Simulation summary

Formula; Space group; System; Functional; Remark; Substitution energy [eV]
tetragonal HfZr2Ga2; P4/mbm; Zn(Ga) defect, sublattice concentration 1/12; HSE; -; 1.24
triclinic AgAuS2; P-1; Cd(Ag) defect, sublattice concentration 1/9; r²SCAN+rVV10; doubtful: it includes the strain energy of another functional's geometry; -0.81
hexagonal YCuSi; P63/mmc; La(Y) defect, sublattice concentration 1/8; GGA-PBEsol; -; 0.46
La6As2SbBi3; P-1; P substituting for Bi (site 2 of 2), 1 in 9; LDA; doubtful: it includes the strain energy of another functional's geometry; -0.50